Computed values

Within PET-OMat-S (machine-learned potential), AlCuNi (P3m1) is found to have a c44 of 54.80 GPa, a VRH Poisson's ratio of 0.328, a longitudinal sound velocity v_l (polycrystalline) of 5.529 km s⁻¹, a polycrystalline transverse sound velocity of 2.800 km s⁻¹ and a Debye temperature Θ_D from the average sound velocity of 403.2 K.

ZnSe (zinc monoselenide) ((001) biaxial strain, ε = +1.2%) was studied in LDA (VWN), where its calculated lowest direct bandgap equals 0.996 eV. Experiment gives unstrained ZnSe (F-43m) a band gap of 2.67 eV (300 K, direct).

Within DFT (PBE), zinc-blende aluminum monophosphide ((001) biaxial strain, ε = -0.8%) is found to have a calculated lowest direct bandgap of 3.105 eV. In experiments on unstrained AlP (F-43m), the smallest direct gap is 3.62 eV.

Within DFT (PBEsol), Al4InN6Sc (Cm) ((010) biaxial strain, ε = +0.75%) is found to have a mean atomic volume of 11.9 A^3/atom.

CdS3SeZn3 (R3m) ((0001) biaxial strain, ε = +2%) was studied in DFT (PBEsol), where its strain energy equals 6.636 meV per atom and its mean in-plane normal stress in the tension-positive convention equals 2.594 GPa.

Within DFT-LDA, Bi4Cr3Ni (P-3m1) (remark: doubtful: it includes the strain energy of another functional's geometry) is found to have an E_form of 0.47 eV per atom.

CdCuGa (Pmmm) was studied in DFT (PBE), where its calculated band gap E_g equals 0.00 eV.

Within HSE06@PBE, Na4SnS4 (sodium orthothiostannate) (P-421c) (-1% [110] uniaxial strain) is found to have a calculated band gap E_g of 3.04 eV. When unstrained Na4SnS4 (tetragonal, second modification) is measured, the band gap is 3.25 eV.

Within DFT (PBE), fluorite-type CoSi2 (Fm-3m) is found to have a DOS within ~0.2 eV of E_F of 0.354 states/eV per atom, an avg. Fermi velocity v_F of 7.290 10⁵ m/s, a G_Hill of 64.46 GPa, a VRH-averaged elastic modulus E of 172.7 GPa, a c11 of 236.0 GPa and a c12 of 150.4 GPa. Experimentally, CoSi2 (Fm-3m) has a Young's modulus of 160 GPa, a C11 of 225 GPa (single crystal, 298 K, ultrasonic) and a C12 of 138 GPa (single crystal, 298 K, ultrasonic).

Ge4Si3Sn (P-43m) was studied in SevenNet-0 (machine-learned potential), where its mean atomic volume equals 23.4 A^3/atom.

In2NiPdSn4 (P-3m1) was studied in vdW-DF-C09, where its E_form equals -0.16 eV per atom.

GaInO6Sc2 (P-3m1) (-1.5% [0001] uniaxial strain) was studied in DFT (PBE), where its mean atomic volume equals 12.5 A^3/atom.